{"compound": "hexagonal GaN", "space_group": "P6_3mc", "system": "Mn on Ga's site at the threading edge (a-type) dislocation, Burgers vector 1/3⟨11-20⟩, line along [0001], glide plane (1-100), core structure: 5/7 ring, one defect per 10.4 Å of line", "method": "DFT-r2SCAN", "remark": "not checked against measurements", "charge transition level ε(+1/-1) at the dislocation core, relative to the bulk VBM [eV]": 1.50, "ε(+2/+1) − E_VBM in the bulk [eV]": 0.42, "ε(+1/0) − E_VBM in the bulk [eV]": 0.80, "ε(0/-1) − E_VBM in the bulk [eV]": 1.42}
{"compound": "amorphous HfO2 surface bearing 6.7 OH groups per nm²", "system": "reaction C6H13S* → C6H12 + S* + H* at a full inhibitor layer of hexanethiol (bound by HexSH + OH* → C6H13S* + H2O; 4.2 per nm²), cell footprint 1.19 nm²", "method": "transition-state theory on HSE06-D3(BJ)//r2SCAN+rVV10", "remark": "r2SCAN+rVV10 missed its lab check on layers' densities and losses; one patch of a glass that a learned potential made; with estimated vibrations", "log10 of the forward rate coefficient in s⁻¹ at 250 °C": -7.1}
{"compound": "Mo(110), with half a layer of O in threefold hollows (2×1)", "system": "C atom (bonded to O and Ru, and to 3 Mo of the surface) of intact adsorbed RuCpEt(CO)2, coverage 0.89 per nm²", "method": "r2SCAN+rVV10", "internuclear distance of the carbon-oxygen bond [angstrom]": 1.29, "internuclear distance of the carbon-ruthenium bond [angstrom]": 1.89, "shortest C(adsorbate)–Mo(surface) bond length [angstrom]": 2.30, "length of the longest bond from carbon to surface molybdenum [angstrom]": 2.52, "height above the topmost non-hydrogen atom of the adsorbate-free surface [angstrom]": 0.6}
{"compound": "wurtzite InN", "system": "N-site F", "method": "HSE06 + a hydrogenic model with r2SCAN's band mass", "remark": "an unsure finite-size correction; this method missed its lab check", "(+/2+) thermodynamic transition level above the valence band edge [eV]": 0.66, "(+/2+) thermodynamic transition level below the conduction band edge [eV]": 0.02, "(0/+) thermodynamic transition level above the valence band edge [eV]": 0.68, "(0/+) thermodynamic transition level below the conduction band edge [eV]": 0.00}